Computed values

C2H2Cl4 (space group P21/c) was studied in r2SCAN+rVV10, where its average volume per atom equals 17.4 Å^3/atom. Zr2NiAs2 (space group P63/mmc) was studied in PBEsol+SOC, where its calculated Eg equals 0.00 eV. B2Al10AsP7Sb4 (space group Cm) was studied in r2SCAN meta-GGA, where its density ρ equals 3.318 g/cm3, its ⟨dNN⟩ equals 2.334 Å, its cell parameter a equals 39.42 Å, its lattice parameter b equals 3.879 Å, its c lattice constant equals 7.100 Å and its conventional unit-cell parameter β equals 99.33 degrees. Within mBEEF, Mn2Pt3Al (space group P4mm) (on the lattice of Mn2Au3Al) is found to have a net magnetic moment μ of 1.43 μB per atom.